DFT results

m-HfO$_2$, Ca-on-Hf substitution neighboring a Nb-on-Hf substitution, charge 0, spin 1/2, about C1 symmetry, nucleus: Hf with 7 O at 2.04 to 2.22 Å, 2.21 Å from the atom with the most spin | r2SCAN on HSE06 geometries (remark: this charge is never the stable one) | net spin on the atom (in its Voronoi cell): -0.012 electrons